wurtzite BP (-0.8% [11-20] uniaxial strain) was studied in PBEsol, where its lowest zone-centre optic mode frequency (negative when imaginary) equals 209.6 cm^-1.
W2Se5O (space group I4/mmm) was studied in PBEsol, where its maximum phonon frequency at Γ (simulation cell) equals 581.4 cm^-1.